Computed values

compound & symmetry & case & theory & remark & result & measured \\
\hline
hcp elemental ruthenium(0001) slab & - & film 8.6 angstroms in thickness & PBE & - & surface energy 2.64 J/m² & - \\
wurtzite ZnSe & P63mc & (10-10) surface, 3.4 Å film & HSE06@PBE & - & valence band maximum below the vacuum level 6.39 eV & ZnSe (F-43m): ionisation energy 6.82 eV (vacuum-cleaved surface) \\
InGaSe$_2$ & Pm & two-dimensional (2D) nanosheet, 2-layer stack & HSE06@PBE & doubtful & electron affinity (EA) 4.30 eV & - \\
wurtzite aluminium nitride & P6$_3$mc & C atom occupying a N lattice site, 25% C doping, -0.5% biaxial strain in the (0001) plane & r2SCAN+D3(BJ) & doubtful & net spin magnetization integrated over the cell 0.234 μ_B; maximum spin magnetic moment on a single atom 0.077 μ_B & - \\
VSnTe$_4$ & P2/m & neutral C interstitial, 24-atom supercell & rVV10 & - & displacement d$_{max}$ of the most displaced host atom 0.693 Å & - \\
Ga$_2$AlSbAs$_2$(100) slab & I$\bar{4}$m2 & film 8.2 angstroms in thickness & r2SCAN+D3(BJ) & - & electron affinity (EA) 3.97 eV & - \\
chalcopyrite copper indium ditelluride & - & - & r2SCAN & - & E$_f$ -0.37 eV per atom & formation enthalpy -107.1 kJ/mol, or -0.2775 eV/atom \\
In$_2$CS & P3m1 & - & PBE & - & atomic volume 21.9 Å³ per atom & - \\